{"compound": "ordered Hf0.5Zr0.5O2", "space_group": "Pc", "system": "lanthanum–nitrogen complex (La_{Hf}–N_{O}), polar orthorhombic phase, Hf and Zr in alternate (001) planes, charge +1, spin 1/2, on the O site with 2 Hf and 2 Zr at a mean 2.19 Å, about C1 symmetry, nucleus: Zr with 7 O at 2.00 to 2.38 Å and 1 N at 2.15 Å, 2.15 Å from the atom with the most spin", "method": "PBEsol on HSE06 geometries", "remark": "this charge is never the stable one; the isotropic part lacks core polarization", "Zr-91 spin-dipolar hyperfine constant A_dip (A∥ = A_iso + 2A_dip) [MHz]": -0.47}